Simulation summary

The band of the Si-N stretch of NH2 bonded to Si (mixed with the motion of the slab's own bonds; the lower in wavenumber of 2 such; one mode per cell) at the reacting site after the step N-H* + Hf(NMe2)4 → N-Hf(NMe2)3* + HNMe2 on β-Si₃N₄(0001) functionalized with NH₂ at 6.0/nm² and NH at 6.0/nm² (1.5 nm² surface cell) was studied in PBEsol (remark: the product may have lower forms), where its mean length of the bonds involved in the stretch equals 1.753 angstrom.
Within PBEsol, the band of the antisymmetric C-H stretch of CH2 bonded to C and O (3 modes per cell) at the reacting site after the step O-H* + Si(OEt)4 → O-Si(OEt)3* + EtOH on a-InGaZnO₄ (6.9 OH/nm²) (1.2 nm² surface cell) (remark: one small patch, and a learned potential made the glass; the product may have lower forms) is found to have a mean length of the bonds involved in the stretch of 1.106 angstrom.
Within r2SCAN+rVV10, the band of the Ge-Si stretch of Si bonded to three C and Ge (mixed with the motion of the slab's own bonds; one mode per cell) at the reacting site after the step SiMe3(NMe2) → SiMe3* + NMe2* on bare Ge(100), with buckled dimers (p(2×2)) (1.3 nm² cell) (remark: the product may have lower forms) is found to have a mean length of the bonds involved in the stretch of 2.393 angstrom, a Cartesian force constant of the bonded pair projected onto the bond axis of 7.9 eV/Å² and a contrib. of named motion to band of 67 %.
The band of the symmetric W-F stretch of F bonded to W (one mode per cell) at the reacting site after the step O-SiMe3* + WF6 → O-WF5* + SiMe3F (earlier: SiMe3(NMe2) binds at O-H and loses NMe2 as HNMe2) on α-cristobalite SiO₂(101) surface with 4.9 single silanol groups per nm² (1.6 nm² surface cell) was studied in rev-vdW-DF2 (remark: the product may have lower forms), where its mean length of the bonds involved in the stretch equals 1.861 angstrom.
The band of the O-H stretch of OH bonded to Hf (one mode per cell) at the reacting site before the step O-H* + TaCl5 → O-TaCl4* + HCl on hydroxylated m-HfO₂(-111) surface (OH coverage: 2.3 nm⁻² terminal, 2.3 nm⁻² bridging) (1.3 nm² surface cell) was studied in PBEsol, where its mean length of the bonds involved in the stretch equals 0.972 angstrom.
The band of the C-H stretch of CH3 bonded to three Mo (the 3rd highest in wavenumber of 3 such; one mode per cell) at the reacting site after the step InMe3 → InMe2* + Me* on bare Mo(110) surface (1.1 nm² surface cell) was studied in PBEsol (remark: the product may have lower forms), where its mean length of the bonds involved in the stretch equals 1.149 angstrom.
Within PBEsol, the band of the symmetric C-H stretch of CH3 bonded to Al (2 modes per cell) at the reacting site after the step O-SiMe3* + AlMe3 → O-AlMe2* + SiMe4 (earlier: SiMe3(NMe2) binds at O-H and loses NMe2 as HNMe2) on hydroxylated α-Al₂O₃(0001) slab bearing 15.3 bridging OH per square nanometer of surface (1.4 nm² surface cell) (remark: the product may have lower forms) is found to have a mean length of the bonds involved in the stretch of 1.107 angstrom.
Within r2SCAN+rVV10, the band of the Si-O stretch of OH bonded to Hf and Si (2 modes per cell) at the reacting site after the step O-H* + HfCl4 → O-HfCl3* + HCl on Si(111) with each topmost Si atom capped by a single OH group (1.2 nm² surface cell) (remark: an idealized termination; the product may have lower forms) is found to have a mean length of the bonds involved in the stretch of 1.725 angstrom and a Cartesian force constant of the bonded pair projected onto the bond axis of 15.8 eV/Å².
The band of the O-H stretch of weakly hydrogen-bonded OH bonded to two Ir (one mode per cell) at the reacting site after the step RuCp2 → C10H9Ru* + H* (RuCp2 dissociates at a C-H bond of a ring) on Ir(111) with 0.25 ML of O in fcc hollows, (2×2) (1.0 nm² surface cell) was studied in r2SCAN+rVV10 (remark: the product may have lower forms), where its mean length of the bonds involved in the stretch equals 0.989 angstrom, its Cartesian force constant of the bonded pair projected onto the bond axis equals 36.4 eV/Å² and its hydrogen-bond length from H to the metal atom Ru equals 2.450 Å.
The band of the Ru-O stretch of O bonded to C and Ru (one mode per cell) at the reacting site after the step CoCp(CO)2 → Co(C5H5)(CO)* + CO* on bare Ru(0001) surface (1.0 nm² surface cell) was studied in r2SCAN+rVV10 (remark: the product may have lower forms), where its mean length of the bonds involved in the stretch equals 2.195 angstrom, its Cartesian force constant of the bonded pair projected onto the bond axis equals 5.6 eV/Å² and its contrib. of named motion to band equals 74 %.